Calculated properties

MgZr₄Co₅ (P4/mmm) by DFT (PBEsol) -> ρ_calc 7.479 g/cm3, average nearest-neighbor distance 2.677 Å, lattice parameter a 3.135 Å, unit-cell parameter c 15.45 Å, mean Zr-site bond distance (CN = 8) 2.695 Å